Calculated properties

F-terminated α-Al2O3(0001) (15.3 F/nm²), ligand transfer F* + TiCl4 → Cl* + TiFCl3, which hands Cl to a top Al atom (originally bonded to 3 O and 3 F), lateral cell area of 1.37 nm² | RPBE//r2SCAN+rVV10 (remark: r2SCAN+rVV10 missed its lab check on barriers; a surface atom is also pulled from its site; the product has a lower form) | overall activation energy with desorption included, taken as the largest climb from any state to a later one: 3.20 eV
α-AlF3(01-12), 5c site, ligand transfer F* + SiHCl(CH3)2 → Cl* + SiHF(CH3)2, which hands Cl to a top Al atom (originally bonded to 5 F), lateral cell area of 1.92 nm² | HSE06-D3(BJ)//r2SCAN+rVV10 (remark: r2SCAN+rVV10 missed its lab check on barriers; the ligand ends on another atom) | overall activation energy with desorption included, taken as the largest climb from any state to a later one: 0.99 eV
outward diffusion of H at the Si-terminated tetragonal MoSi2(112) surface, the most weakly bound atom of an adsorbed layer of 9.7 H atoms/nm² (8 per cell), with the others left on the surface, from its most stable site 2.15 to 4.3 Å deep to that up to 2.15 Å deep | BEEF-vdW on rescaled rev-vdW-DF2 geometries (remark: not checked against measurements; a lower minimum on the inner side makes the barrier from there higher) | overall classical barrier height (ZPE excluded): 0.20 eV
amorphous HfO2 with 6.7×10¹⁴ F atoms/cm², ligand transfer F* + Ga(NMe2)3 → NMe2* + GaF(NMe2)2, which hands NMe2 to a top Hf atom (originally bonded to 5 F and 1 O), lateral cell area of 1.19 nm² | RPBE//r2SCAN+rVV10 (remark: r2SCAN+rVV10 missed its lab check on barriers; a higher saddle may lie on the way; a lower path may exist; one patch of a glass that a learned potential made; the product has a lower form; the surface is metastable, as it has a lower form) | overall activation energy with desorption included, taken as the largest climb from any state to a later one: 1.45 eV
inward diffusive transport of O at the mixed Al–Co termination of CoAl(110), most weakly bound O adatom at a coverage of 10.3 atoms/nm² (7 per cell), the rest remaining adsorbed, from its most stable surface site to its most stable subsurface site within 2.15 Å of the surface | rev-vdW-DF2 (remark: not checked against measurements; magnetic, but relaxed without spin) | overall classical barrier height (ZPE excluded): 1.24 eV | ΔZPE‡: 0 eV | pre-exponential factor at 300 °C: 5e+12 s⁻¹
outward diffusion of H at the Si-terminated PtSi(011) surface, axes b < a < c, 1.3 H atoms/nm², from its most stable site 2.37 to 4.73 Å deep to that up to 2.37 Å deep | rev-vdW-DF2 (remark: not checked against measurements; a lower route may have been missed) | overall classical barrier height (ZPE excluded): 0.27 eV | ΔZPE‡: 0.01 eV | pre-exponential factor at 300 °C: 4.8e+12 s⁻¹
hydroxylated wurtzite ZnO(0001), with 5.6 bridging OH per nm², reaction OH* + CF3COOH → O2CCF3* + H2O (surface group's replacement), 1.08 nm² cell | rev-vdW-DF2//r2SCAN+rVV10 (remark: not checked against measurements; no saddle was found; the polar slab has an unscreened field; the product isn't quite the equation's) | overall reaction barrier, maximum energy rise from any state to a subsequent state, including product desorption: 0.90 eV
diffusion of subsurface N toward the stepped Ir(211) surface, N coverage 1.4 nm⁻², lowest-energy subsurface site (depth ≤ 2.15 Å) → lowest-energy adsorption site | BEEF-vdW on rescaled rev-vdW-DF2 geometries | overall classical barrier height (ZPE excluded): 0.13 eV
outward diffusion of N at the Mo(110) surface, the most weakly bound atom of an adsorbed layer of 10.7 N atoms/nm² (6 per cell), with the others left on the surface, from its most stable site 2.15 to 4.3 Å deep to that up to 2.15 Å deep | BEEF-vdW on rescaled rev-vdW-DF2 geometries (remark: not checked against measurements; a whole plane shifted sideways, so it may depend on the slab's size) | overall classical barrier height (ZPE excluded): 0.94 eV
inward diffusion of N at the Al/Ir-terminated IrAl(110) surface, 2.0 N atoms/nm², from its most stable site up to 2.15 Å deep to that 2.15 to 4.3 Å deep | rev-vdW-DF2 (remark: not checked against measurements) | overall classical barrier height (ZPE excluded): 1.18 eV | ΔZPE‡: -0.02 eV | pre-exponential factor at 300 °C: 7e+12 s⁻¹
Ge(100)-(2×1) with one OH and one H per dimer, all OH on the same side of the dimer row, reaction O-H* + Hf(NMe2)4 → O-Hf(NMe2)3* + HNMe2 (first ligand exchange), 1.28 nm² slab cell | rev-vdW-DF2//r2SCAN+rVV10 (remark: r2SCAN+rVV10 missed its lab check on barriers; no saddle was found; the barrier from the intact adsorbed state is unknown) | overall reaction barrier, maximum energy rise from any state to a subsequent state, including product desorption: 1.07 eV
outward O diffusion step at the Al3Sc(111) surface terminated by Al and Sc, most weakly bound atom of a 10.3 atoms/nm² O adlayer (9 per cell), the rest remaining adsorbed, from its most stable site at a depth of 2.15–4.3 Å to its most stable subsurface site within 2.15 Å of the surface | BEEF-vdW on rescaled rev-vdW-DF2 geometries (remark: not checked against measurements; the layer reconstructs the surface, and other reconstructions may be lower; a lower minimum on the inner side makes the barrier from there higher) | overall classical barrier height (ZPE excluded): 0.36 eV
pristine GaN(10-10), etch step *NH2 + *NH → *N + NH3(g) (NH3 forming from NH2 and a neighbouring NH; once the site has reacted with 3 HCl), periodic slab with a lateral area of 0.99 nm² | r2SCAN+rVV10 (remark: not checked against measurements; a better way to the gas may need less; the initial surface may have a lower form) | effective barrier (largest energy rise from an earlier to a later state along the pathway, including desorption): 4.16 eV
H diffusing outward at the Rh(100) surface, H coverage 1.7 nm⁻², lowest-energy subsurface site (depth ≤ 2.15 Å) → lowest-energy adsorption site | rev-vdW-DF2 | overall classical barrier height (ZPE excluded): 0.29 eV | ΔZPE‡: 0.06 eV | pre-exponential factor at 300 °C: 6.7e+12 s⁻¹
O migration (inward) at C54 TiSi2(111) (Si termination), axes a < b < c, the most weakly bound atom of an adsorbed layer of 10.3 O atoms/nm² (7 per cell), with the others left on the surface, from its most stable site on the surface to that up to 2.15 Å deep | RPBE on rescaled rev-vdW-DF2 geometries (remark: not checked against measurements; the clean surface is partly reconstructed; metastable, as a structure with one of the layer's atoms under the surface lies lower) | overall classical barrier height (ZPE excluded): 2.98 eV
W(110) with a terrace O coverage of 0.9 nm⁻², etch step *W + *O → WO(g) (the W is an adatom, and takes O from the terrace), lateral cell area of 1.13 nm² | r2SCAN+rVV10 (remark: not checked against measurements; a higher saddle may lie on the way; its electronic state is in doubt) | overall activation energy with desorption included, taken as the largest climb from any state to a later one: 7.34 eV